Calculated properties

Within HSE06, a freestanding sheet of lithium tetrachlorogallate is found to have a calculated min. direct gap of 4.816 eV.

Within PBE+D3(BJ), the vanadium tin sulfide VSnS₄ [P3̄m1, No. 164] (+1% [11̄00] uniaxial strain) is found to have a density of states within about 0.2 eV of the Fermi energy of 0.325 states/eV per atom, a spin polarization ratio near the Fermi energy of 89.54 %, a largest local spin magnetic moment μ_spin of 1.101 μ_B, a strain energy per atom of 0.716 meV/atom and a stress along the uniaxial loading direction (positive for tension) of 1.136 GPa.

In₂SiF₆ [Fm3̄m, No. 225] was studied in PBEsol, where its lowest zone-center optical phonon frequency (negative if imaginary) equals 38.77 cm⁻¹, its mean clamped-ion dielectric constant equals 2.986, its directionally averaged long-wavelength refractive index equals 1.728 and its linear birefringence (e-ray index minus o-ray index) equals 0.000.

Within PBE+U, the magnesium nickel gallium oxide Mg₂NiGaO₅ [Ima2, No. 46] is found to have a largest local spin magnetic moment μ_spin of 1.360 μ_B.